Computed values

formula & space group & functional & result \\
\hline
InGaF$_{4}$ & C2/m & r2SCAN & ⟨q$_{Bader}$⟩(In) 0.94 e; ⟨q$_{Bader}$⟩(Ga) 2.22 e; ⟨q$_{Bader}$⟩(F) -0.79 e \\
Cs2CePd3F12 & R-3m & r2SCAN & ⟨q$_{Bader}$⟩(Cs) 0.94 e; ⟨q$_{Bader}$⟩(Ce) 2.58 e; ⟨q$_{Bader}$⟩(Pd) 1.17 e; ⟨q$_{Bader}$⟩(F) -0.66 e \\
Ca$_{5}$LaZn$_{6}$ & Cmmm & r2SCAN & ⟨q$_{Bader}$⟩(Ca) 1.29 e; ⟨q$_{Bader}$⟩(La) 1.12 e; ⟨q$_{Bader}$⟩(Zn) -1.26 e \\
Np$_{2}$SnF$_{11}$ & Ibam & r2SCAN+U & ⟨q$_{Bader}$⟩(Np) 2.68 e; ⟨q$_{Bader}$⟩(Sn) 2.89 e; ⟨q$_{Bader}$⟩(F) -0.75 e \\
MgMnP$_{2}$O$_{7}$ & C2 & r2SCAN+U & ⟨q$_{Bader}$⟩(Mg) 1.79 e; ⟨q$_{Bader}$⟩(Mn) 1.61 e; ⟨q$_{Bader}$⟩(P) 3.90 e; ⟨q$_{Bader}$⟩(O) -1.60 e \\
FrInBr$_{3}$ & P$\bar{3}$ & r2SCAN+rVV10 & ⟨q$_{Bader}$⟩(Fr) 0.87 e; ⟨q$_{Bader}$⟩(In) 1.07 e; ⟨q$_{Bader}$⟩(Br) -0.64 e \\
ZrPt$_{9}$Sb$_{2}$ & P4/mmm & r2SCAN & ⟨q$_{Bader}$⟩(Zr) 1.98 e; ⟨q$_{Bader}$⟩(Pt) -0.42 e; ⟨q$_{Bader}$⟩(Sb) 0.89 e \\
Zr$_{4}$RuN$_{2}$ & Cmcm & r2SCAN & ⟨q$_{Bader}$⟩(Zr) 1.55 e; ⟨q$_{Bader}$⟩(Ru) -2.34 e; ⟨q$_{Bader}$⟩(N) -1.94 e \\
Cs$_{2}$PdTeS & Imm2 & r2SCAN+rVV10 & ⟨q$_{Bader}$⟩(Cs) 0.75 e; ⟨q$_{Bader}$⟩(Pd) -0.01 e; ⟨q$_{Bader}$⟩(Te) -0.56 e; ⟨q$_{Bader}$⟩(S) -0.93 e \\
Ag$_{2}$Zn$_{2}$Ga$_{5}$ & P$\bar{1}$ & r2SCAN & ⟨q$_{Bader}$⟩(Ag) -0.37 e; ⟨q$_{Bader}$⟩(Zn) 0.17 e; ⟨q$_{Bader}$⟩(Ga) 0.08 e \\
Cs$_{4}$RbF$_{5}$ & I4/m & r2SCAN & ⟨q$_{Bader}$⟩(Cs) 0.89 e; ⟨q$_{Bader}$⟩(Rb) 0.89 e; ⟨q$_{Bader}$⟩(F) -0.89 e \\
LiTlMoO$_{4}$ & Cm & r2SCAN & ⟨q$_{Bader}$⟩(Li) 0.90 e; ⟨q$_{Bader}$⟩(Tl) 0.82 e; ⟨q$_{Bader}$⟩(Mo) 2.71 e; ⟨q$_{Bader}$⟩(O) -1.11 e \\
CuFe(PO$_{4}$)$_{2}$ & P2$_{1}$/m & r2SCAN+U & ⟨q$_{Bader}$⟩(Cu) 1.39 e; ⟨q$_{Bader}$⟩(Fe) 2.04 e; ⟨q$_{Bader}$⟩(P) 3.87 e; ⟨q$_{Bader}$⟩(O) -1.40 e \\
Sc4IrZnGa2 & R-3m & r2SCAN & ⟨q$_{Bader}$⟩(Sc) 1.49 e; ⟨q$_{Bader}$⟩(Ir) -2.39 e; ⟨q$_{Bader}$⟩(Zn) -1.07 e; ⟨q$_{Bader}$⟩(Ga) -1.25 e \\
LiSc$_{2}$Mg$_{5}$ & I4/mmm & r2SCAN & ⟨q$_{Bader}$⟩(Li) 0.84 e; ⟨q$_{Bader}$⟩(Sc) 0.81 e; ⟨q$_{Bader}$⟩(Mg) -0.49 e \\
Rb2SrCr2O8 & R-3m & r2SCAN & ⟨q$_{Bader}$⟩(Rb) 0.89 e; ⟨q$_{Bader}$⟩(Sr) 1.72 e; ⟨q$_{Bader}$⟩(Cr) 2.17 e; ⟨q$_{Bader}$⟩(O) -0.98 e \\